Computed values

formula	symmetry	method	result
Ti2Ni3Al intermetallic	Cmmm, no. 65	r²SCAN	formation energy per atom -0.46 eV atom⁻¹
Y2WO6 (yttrium tungsten oxide)	P2_12_12_1, no. 19	r²SCAN	cohesive energy including spin-orbit coupling 6.94 eV atom⁻¹
Hf9W4As (hafnium tungsten arsenide)	P6_3/mmc, no. 194	r²SCAN	density of states at the Fermi level with spin-orbit coupling 0.56 per eV per atom
Cs2Na2PuS4 (cesium sodium plutonium sulfide)	C2/m, no. 12	r2SCAN+rVV10	magnitude of C_Q(Na) 1.35 MHz; highest NQR transition frequency for Na 0.676 MHz